Computed values

r2SCAN-L gives Mo₂Si in I4/mcm, No. 140 (in the Ta₂Si lattice) a density of states within about 0.2 eV of the Fermi level of 0.885 states/eV per atom.
DFT-HSE06 gives CdLaYAl in F-43m a density of states within about 0.2 eV of the Fermi level of 0.546 states/eV per atom, a mean Fermi velocity of 4.308 10⁵ m/s, a shear modulus (Hill average) of 34.31 GPa, a Young's modulus (Hill average) of 85.57 GPa, an elastic constant C11 of 81.10 GPa and an elastic constant C12 of 44.02 GPa.
DFT-PBEsol gives HfMoTi2Si4 in Pm a density of states within about 0.2 eV of the Fermi level of 0.545 states/eV per atom, a shear modulus (Hill average) of 98.24 GPa, a Young's modulus (Hill average) of 247.3 GPa, a Poisson's ratio (Hill average) of 0.259, a longitudinal speed of sound in a polycrystal of 6.690 km/s and a transverse speed of sound in a polycrystal of 3.816 km/s.
HSEsol gives TaNi5 in F-43m (-1.2% uniaxial strain along [111]) a density of states within about 0.2 eV of the Fermi level of 0.427 states/eV per atom, an energy relative to the unstrained cell of 1.240 meV/atom and a uniaxial stress, positive in tension of -3.429 GPa.
DFT-PBEsol predicts that Pd₂B in Pnnm, No. 58 (ε_[001] = -1%, uniaxial) has a density of states within about 0.2 eV of the Fermi level of 0.264 states/eV per atom, an energy relative to the unstrained cell of 0.561 meV/atom and a uniaxial stress, positive in tension of -1.556 GPa.
r2SCAN+D3(BJ)+SOC gives Zn₃PdAg in C2/c, No. 15 (P = 7.5 GPa) a density of states within about 0.2 eV of the Fermi level of 0.255 states/eV per atom.
DFT (LDA) gives YC₆ in R3̄m, No. 166 (in the CaC₆ lattice) a density of states within about 0.2 eV of the Fermi level of 0.222 states/eV per atom.
DFT-r2SCAN gives TiPd₂ in I4/mmm, No. 139 (ε_[001] = -1%, uniaxial) a density of states within about 0.2 eV of the Fermi level of 0.648 states/eV per atom, a mean Fermi velocity of 3.277 10⁵ m/s, an energy relative to the unstrained cell of 0.629 meV/atom and a uniaxial stress, positive in tension of -1.425 GPa.